Calculated properties

Crystal & Symmetry & Case & Theory & Remark & Result \\
\hline
IrCo2Al3 & P4/mmm & In substituting for Ir, 1 in 4 & HSE03 & doubtful & total magnetic moment per cell 6.104 Bohr magnetons \\
Pb4F7I & Cmcm & V_Pb[0] center (4-fold site), pure-element reservoirs, 24-atom supercell & DFT-PBEsol & - & formation enthalpy 5.13 eV \\
MgZn6Ga2 & Immm & (010) surface, 3.7 Å film & SevenNet-0 (machine-learned potential) & - & specific surface energy 0.87 J m⁻² \\
WMo3Se4Te4 & Cm & - & HSEsol & - & calculated energy band gap 1.20 eV \\
Ga4SeS3 & C2/m & - & PET-OMat-S+D3(BJ) (machine-learned potential) & - & K0 34 GPa \\
La2Rh3Ge & R-3m & V_La[0] center, pure-element reservoirs, 24-atom supercell & DFT-r2SCAN & - & formation enthalpy 1.46 eV \\
Pt2SSe3 & Pm & nanosheet, 2 ML & vdW-DF2 & - & calculated energy band gap 0.52 eV \\
Li3SrNb4O12 & Im-3 & - & DFT-HSE06 & - & density of states within about 0.4 eV of the Fermi energy 0.128 states/eV per atom \\
Sn3TeSeS2 & P-1 & - & DFT-PBEsol & - & V/N 27.2 Å³/atom \\
perovskite KNiF3 & Pm-3m & neutral K vacancy, 40-atom cell & vdW-DF2 & doubtful & total magnetic moment per cell 0.002 Bohr magnetons; largest local magnetic moment (spin contribution) 1.646 Bohr magnetons \\
ZrFeCo4 & F-43m & Pt substituting for Fe, 1 in 4 & DFT-r2SCAN & - & density of states within about 0.4 eV of the Fermi energy 0.953 states/eV per atom; spin polarisation in the vicinity of the Fermi level -57.86 %; total magnetic moment per cell 32.79 Bohr magnetons; largest local magnetic moment (spin contribution) 3.150 Bohr magnetons \\
AuCu3-type YbSn3(111) surface & - & slab thickness = 8.0 Å & DFT-PBEsol & 4f levels left out & calculated energy band gap 0.00 eV \\
zinc-blende ZnO & - & Hf_Zn center, 1 in every 16 substituted & DFT-PBEsol & doubtful: the moment doesn't fit the electron count, so bands are partly filled on this k-mesh & total magnetic moment per cell 0.546 Bohr magnetons; largest local magnetic moment (spin contribution) 0.013 Bohr magnetons \\
Cd4ZnSe2Te3 & Imm2 & - & optB88-vdW & - & mh* (harmonic average over directions) 0.162 m_0 \\
SnPo & F-43m & - & DFT (LDA) & - & ΔHf 0.21 eV atom⁻¹ \\
Mg3Pb4S7 & R-3m & neutral Mg vacancy (site 1 of 2), 42-atom cell, from the pure elements & r2SCAN+rVV10 & doubtful: it includes the strain energy of another functional's geometry & formation enthalpy 4.30 eV \\